Computed values

sinoite (Si2N2O), H interstitial next to an O-on-N antisite defect, charge +1, spin 1/2, about C1 symmetry, nucleus: Si with 1 O at 1.62 Å and 3 N at 1.72 to 1.73 Å, 2.85 Å from the atom with the most spin; r2SCAN on HSE06 geometries (remark: this charge is never the stable one; the isotropic part lacks core polarization); ²⁹Si a_iso: -1.39 MHz; A_dip(²⁹Si) (A∥ = A_iso + 2A_dip): -0.56 MHz